Measurements on InN (P63mc) find an electron affinity of 5.8 eV. According to HSE06, the (110) facet of cubic indium nitride (10.6 Å film) has a CBM depth below vacuum of 4.76 eV.